At the DFT (r2SCAN) level, a neutral selenium-on-platinum antisite defect (Se_Pt) (next to 6 S) in PtSSe [No. 156] (36-atom host supercell) shows a density of states within about 0.4 eV of the Fermi energy of 0.105 states/eV per atom.